First-principles data

CHCHCHCHCHC on Si-terminated tetragonal MoSi2(112) by rev-vdW-DF2 => shortest C–Si bond length between adsorbate and surface 1.85 angstrom, shortest C–Mo bond length between adsorbate and surface 2.30 angstrom, longest C-C bond length in the adsorbate 1.45 angstrom
CCHCHCHC on the Ni/Si-terminated NiSi(010) surface (b < a < c setting) by rev-vdW-DF2 (remark: the surface itself rearranges) => shortest C–Si bond length between adsorbate and surface 1.87 angstrom, shortest C–Ni bond length between adsorbate and surface 1.97 angstrom, longest C-C bond length in the adsorbate 1.44 angstrom, length of the longest C-H bond within the adsorbed species 1.10 angstrom
CO adsorbed on Si-terminated C54-TiSi2(111) precovered with 13.2 Si per nm², 1.36 nm² cell by rev-vdW-DF2 (remark: the surface itself rearranges; the search may have missed a lower arrangement of the layer) => shortest C–Si bond length between adsorbate and surface 1.92 angstrom, shortest O–Si bond length between adsorbate and surface 1.71 angstrom, C-O bond length of the adsorbed species 1.38 angstrom